| Compound | Symmetry | Case | Method | Remark | Result |
|---|---|---|---|---|---|
| CRhTi$_2$ | No. 166 | - | r2SCAN+SOC | - | density of states N(E) averaged over approximately E$_F$ ± 0.4 eV 0.628 states/eV per atom |
| Ta$_6$V$_7$ | No. 166 | (10$\bar{1}$1)-oriented surface, 8.5-Å-thick slab | hybrid DFT (HSE06) | - | density of states N(E) averaged over approximately E$_F$ ± 0.2 eV 0.723 states/eV per atom |
| InAl3P2As2 | R3m | (11-20) surface, 10.0 Å film | vdW-DF3-opt1 | doubtful: it includes the strain energy of another functional's geometry | specific surface energy 0.88 J/m² |
| Ag$_3$CuS$_4$Se$_2$Sn$_2$ | No. 1 | - | hybrid DFT (HSE06) | - | calculated energy gap 0.89 eV |
| Cd2ZnSeTe2 | P3m1 | S substituting for Te (site 3 of 4), 1 in 16 | hybrid DFT (HSE06) | - | calculated maximum gap around the Fermi energy 1.044 eV; calculated E$_{gap}$ (HOMO-LUMO) 1.044 eV |
| NNi$_3$Pd | No. 8 | neutral Ni vacancy ($\mathrm{V_{Ni}}$) (site 2 of 4), simulation box of 30 atoms | optPBE-vdW | doubtful: the average over energy may be far from the value at the Fermi level itself, and can even change the other way | density of states N(E) averaged over approximately E$_F$ ± 0.4 eV 1.046 states/eV per atom |
| BeSe$_4$Zn$_3$ | No. 121 | - | HSEsol | - | calculated energy gap 2.79 eV |
| PS$_9$Te$_2$Zr$_6$ | - | sheet, short dopant–dopant distance | DFT (r2SCAN) | - | valence band maximum below the vacuum level 5.98 eV |
| Cl$_8$CrLi$_5$ | No. 65 | neutral Cl vacancy ($\mathrm{V_{Cl}}$) (next to 5 Li), simulation box of 28 atoms | DFT (r2SCAN) | - | total spin magnetic moment of the cell 7 Bohr magnetons; largest atomic spin magnetic moment 3.372 Bohr magnetons |
| Bi$_3$SbSe$_3$Te$_3$ | No. 8 | Pb incorporated on the Bi sublattice ($\mathrm{Pb_{Bi}}$) (site 2 of 3), substituted fraction x = 1/9 | DFT (LDA) | doubtful | total spin magnetic moment of the cell 0.259 Bohr magnetons; largest atomic spin magnetic moment 0.023 Bohr magnetons |
| Ca$_5$Pb$_3$ | No. 193 | (10$\bar{1}$1)-oriented surface, 5.2-Å-thick slab | hybrid DFT (HSE06) | doubtful: it includes the strain energy of another functional's geometry | specific surface energy 0.58 J/m² |
| FeTi$_4$Zn | No. 123 | - | DFT (PBEsol) | - | minimum optical phonon frequency ω$_{min}$ at the Γ point (imaginary modes negative) 114.7 cm-1 |
| In$_6$Ir | No. 123 | Ni incorporated on the Ir sublattice ($\mathrm{Ni_{Ir}}$), substituted fraction x = 1/4 | hybrid DFT (HSE06) | - | substitution energy E$_{sub}$ 0.41 eV |
| ordered GaP$_{0.4}$As$_{0.4}$Sb$_{0.2}$ | No. 5 | (100)-oriented surface, 17.9-Å-thick slab | DFT (PBEsol) | - | E$_{vac}$ − E$_{CBM}$ 3.79 eV |
| Pd2Au7 | P-31m | - | revTPSS | - | density of states N(E) averaged over approximately E$_F$ ± 0.4 eV 0.392 states/eV per atom |
| FeNbPtRu | No. 47 | neutral antisite Nb on the Ru sublattice ($\mathrm{Nb_{Ru}}$), simulation box of 32 atoms | DFT (PBEsol) | - | density of states N(E) averaged over approximately E$_F$ ± 0.4 eV 0.871 states/eV per atom; spin polarization ratio near the Fermi energy -18.70 %; total spin magnetic moment of the cell 11.84 Bohr magnetons; largest atomic spin magnetic moment 1.772 Bohr magnetons |